Task: estimate the r²SCAN result for SiP (silicon phosphide) in P42/m, No. 84 (temperature: 300, carriers: holes, doping: 19).
Answer: ratio of the best axis's peak power factor with holes at 300 K by AMSET to the worst axis's at that doping 3.9, peak figure of merit with holes at 300 K for an assumed lattice 0.36, holes' deformation potential 1.0 eV, electronic permittivity, as AMSET was given it 9.3 and static permittivity, as AMSET was given it 10.7

Q: What does r²SCAN give for TmTh2Pt2AgSn3 in P3m1, No. 156 (temperature: 300, carriers: holes, doping: 19) (remark: 4f levels left out)?
A: The ratio of the best axis's peak power factor with holes at 300 K by AMSET to the worst axis's at that doping is 1.3, the peak figure of merit with holes at 300 K for an assumed lattice is 0.77, the holes' deformation potential is 3.2 eV and the electronic permittivity, as AMSET was given it is 22.5.